Computed values

| Crystal | Symmetry | System | Functional | Result |
|---|---|---|---|---|
| VIr5 | Cmmm, no. 65 | - | DFT-r2SCAN | lowest optical phonon at the zone centre (negative if imaginary) 110.3 cm⁻¹ |
| ZrPdSi | P-62m | - | PBEsol+DMFT | calculated band gap 0.0 eV |
| Ru3Rh2Pt | P3m1, no. 156 | - | LDA+SOC | density of states within about 0.2 eV of the Fermi level 1.136 states/eV per atom |
| La4S2TeSeH4 | C2/m | +0.75% biaxial strain in the (010) plane | DFT-r2SCAN | lattice constant a 17.74 Å; lattice constant b 4.104 Å; lattice constant c 7.204 Å; density 5.751 g/cm³; mean distance to the nearest neighbour 2.617 Å; shortest distance from S to its first shell of neighbours 3.022 Å |